[DFT (LDA)] ZrO2, tetragonal, S.G. P42/nmc, 6.25% of cation sites occupied by Ti, +2% biaxial strain relative to the polar phase's (111) plane, lowest-energy orientation for this phase, one Zr30Ti2O64 SQS cell (remark: not checked against measurements): shortest edge length of the pseudo-cubic unit cell = 5.037 Å, length of the middle pseudocubic axis = 5.057 Å, largest of the three pseudocubic cell lengths = 5.172 Å
[DFT-PBEsol] monoclinic (P21/c) Hf0.5Zr0.5O2 with Ga on 3.12% of cation sites and F on 1.56% of anion sites, 0 GPa, Zr16Hf15GaO63F quasirandom supercell, single configuration (remark: not checked against measurements): shortest edge length of the pseudo-cubic unit cell = 5.114 Å, length of the middle pseudocubic axis = 5.179 Å, largest of the three pseudocubic cell lengths = 5.296 Å